At the r2SCAN meta-GGA level, a (110)-oriented surface of Nb₂CrMn (Fm3̄m) (8.6 Å thick film) shows a density of states within about 0.2 eV of the Fermi energy of 0.708 states/eV per atom, an electron spin polarization in an energy window around EF of -34.99 % and a largest local spin magnetic moment μ_spin of 3.107 Bohr magnetons.

According to r2SCAN+rVV10, a neutral Zn-on-Zr antisite (Zn_Zr) in ZrCoZnIn (F4̄3m) (32 atoms per supercell, pure elements as reference) has an E_form of 1.3 eV.

At the HSE06 hybrid DFT level, Al substituting for Ge in Y6ZnGeN8 (P-42m) (1 in 4) shows a calculated widest gap in the density of states around EF of 1.665 eV and a calculated energy separation between the highest filled and lowest empty states of 0.000 eV.

According to HISS, a neutral Sc-on-Ni antisite (Sc_Ni) in ScNi₂P₂ (I4/mmm) (calculated in a cell of 25 atoms) has a density of states within about 0.4 eV of the Fermi energy of 0.232 states/eV per atom.